Calculated properties

When TlRbS(11-20) (space group P3m1) (6.4 Å thin film) is calculated with BLYP+D3 (remark: doubtful: it includes the strain energy of another functional's geometry), the surface energy per unit area is 0.4 J m-2.

When Zn5Hf4Mg(1 1 0) (space group P4/mmm) (6.9 Å thin film) is calculated with DFT-HSE06 (remark: doubtful: it includes the strain energy of another functional's geometry), the surface energy per unit area is 1.6 J m-2.

When ZnSrSb2(1 0 0) (space group I4/mmm) (4.4 Å thin film) is calculated with PET-OMat-S (machine-learned potential), the surface energy per unit area is 0.4 J m-2.

We ran MS-PBEl on D03-type AlV3(1 1 0) (6.4 Å thin film) (remark: doubtful: it includes the strain energy of another functional's geometry) and found that its surface energy per unit area is 2.5 J m-2.

We ran DFT-r2SCAN on AuAgCs2Cl2Br4(1 0 0) (space group I4/mmm) (15.1 Å thin film) and found that its surface energy per unit area is 0.2 J m-2.

When CoPSe(0 0 1) (space group P213) (11.0 Å thin film) is calculated with DFT-r2SCAN, the surface energy per unit area is 1.1 J m-2.

We ran DFT-PBEsol on Cu5Ni2Pt(1 0 0) (space group I4/mmm) (5.4 Å thin film) and found that its surface energy per unit area is 2.1 J m-2.

When AgLi2AsS4(1 0 0) (space group I-42m) (5.5 Å thin film) is calculated with r²SCAN+rVV10, the surface energy per unit area is 0.6 J m-2.

We ran DFT-r2SCAN on AlTi2C(11-20) (space group R3m) (7.6 Å thin film) and found that its surface energy per unit area is 2.5 J m-2.

When Ru5Nb2Ti3(1 1 0) (space group P4/mmm) (6.5 Å thin film) is calculated with DFT-HSE06 (remark: doubtful: it includes the strain energy of another functional's geometry), the surface energy per unit area is 2.7 J m-2.

We ran MACE-MPA-0 (machine-learned potential) on SnScO2(11-20) (space group R-3m) (8.0 Å thin film) and found that its surface energy per unit area is 1.0 J m-2.

When the (001) surface of Ti4In2C (space group I41/amd) (12.7 Å film) is calculated with DFT-HSE06 (remark: doubtful: it includes the strain energy of another functional's geometry), the surface energy per unit area is 1.2 J m-2.